Calculated properties

- Sr3PbCu2O6 (P1), Cm ordering: r2SCAN meta-GGA volume 15 Å³/atom